SrFe4O8 (P-1) by r²SCAN+U → stiffness matrix element C45 -2.6 GPa, stiffness matrix element C46 -0.6 GPa, stiffness matrix element C56 -3.2 GPa
Cs2ThCl6 (P-3m1) by r²SCAN+rVV10 → conduction-band density-of-states effective mass 19 m_0, effective density of states in the conduction band at 300 K 2e+21 cm^-3, spacing of the two lowest CBs 0.13 eV, hole effective mass 3.8 m_0, hole DOS effective mass 8.7 m_0, NV (300 K) 6.4e+20 cm^-3
Sc5Ni2Ir (I4/mcm) by DFT (r2SCAN) → worst-axis ρ0λ 26.8 ×10⁻¹⁶ Ω m²
Sr5Ga9 (Cmcm) by DFT (r2SCAN) → plasma frequency 2.34 eV, RMS Fermi velocity 4.73 ×10⁵ m/s, bulk resistivity × electron mean free path 43.9 ×10⁻¹⁶ Ω m², lowest Drude plasma frequency 1.81 eV, highest plasma frequency ωp in any direction 3.02 eV, ρλ product along the best axis 26.9 ×10⁻¹⁶ Ω m²